DFT results

## ZnCd4Se4S (space group I-4)
Stillinger-Weber (force field) results
elastic Debye temperature θ_D: 272.8 K

## monoclinic RbInP(010) slab (space group C2/m, monoclinic), 10.4 Å slab
HSE06 hybrid DFT results
theoretical minimum direct band gap: 1.098 eV